Computed values

At the HSE06 level, the aluminum nitride AlN [#136] shows a theoretical band gap of 5.2 eV. In the lab, AlN (wurtzite, P63mc) shows a band gap of 6.2 eV (300 K, direct).